Simulation summary

One Ne atom in sp²-bonded a-BN (energetically preferred site in one glass model, centered 3.11 Å from the nearest atom of the unperturbed network, closest approach Ne–B at 3.11 Å) was studied in PBE0-D3(BJ) on r2SCAN+rVV10 geometries (remark: not checked against measurements; the glass is a bond-switching model), where its gas insertion energy E_ins (w.r.t. the free gas, negative for binding) equals -0.11 eV. one Ru interstitial in phosphorus-doped silica glass with one P per eight Si (charge state q = +3, electron chemical potential at midgap, average over the cells' most stable sites) was studied in r2SCAN+rVV10 on r2SCAN geometries (remark: not checked against measurements; the glass is a bond-switching model), where its solution energy with bulk ruthenium as the reference state equals 8.69 eV and its solution energy relative to a free ruthenium atom equals 2.02 eV. O_i in niobium trialuminide (space group #139) (ground-state configuration, O adjacent to 5 Al and 1 Nb, O2 gas as the O reservoir) was studied in DFT (r2SCAN) (remark: not checked against measurements), where its energy of solution ΔE_sol (ZPE not included) equals -1.57 eV and its ZPE-corrected solution energy equals -1.56 eV. Within HSE06 on r2SCAN geometries, an extra La atom in amorphous ZrO2 (charge +3, Fermi level at mid-gap, mean over cells' lowest sites) (remark: not checked against measurements; a learned potential made the glass; this method may prefer other sites) is found to have a solution energy relative to a free lanthanum atom of -10.43 eV. an Li atom inserted into amorphous La2Si2O7 (charge state q = +1, electron chemical potential at midgap, average over the cells' most stable sites) was studied in r2SCAN+rVV10 on r2SCAN geometries (remark: not checked against measurements; a learned potential made the glass; the glass settled further in some cells), where its solution energy with bulk lithium as the reference state equals -2.54 eV and its solution energy relative to a free lithium atom equals -4.17 eV. Ti_Mo in moly disilicide (space group #139) was studied in DFT (r2SCAN) (remark: not checked against measurements; may not be converged with the cell's size), where its Ti impurity formation energy, referenced to bulk Ti and bulk Mo equals 0.43 eV. Cu_C in hafnium(IV) carbide (space group #225) (element-rich limits at μi = μi(pure element) or where a vacancy formation energy reaches zero, other compounds neglected) was studied in optB86b-vdW on r2SCAN geometries (remark: not checked against measurements), where its solution energy of Cu under Hf-rich conditions, relative to bulk Cu equals 1.95 eV and its solution energy of Cu under C-rich conditions, relative to bulk Cu equals 3.37 eV. Within PBE0-D3(BJ) on r2SCAN+rVV10 geometries, one N2 molecule in amorphous silicon nitride with 20 at.% incorporated H (SiN:H, simulated as Si44N62H26) (energetically preferred site in one glass model, centered 2.23 Å from the nearest atom of the unperturbed network, closest approach N–H at 2.23 Å) (remark: not checked against measurements; the glass is a bond-switching model; for the intact gas, which may also react with the glass) is found to have a gas insertion energy E_ins (w.r.t. the free gas, negative for binding) of 0.08 eV.